Computed values

SCAN run on Tl2O, 2D sheet, bilayer, 180° twist, Tl on top of Tl finished: calculated electronic band gap = 0.80 eV
HSE06@PBE run on InAlSbP [Pmm2] finished: calculated electronic band gap = 0.88 eV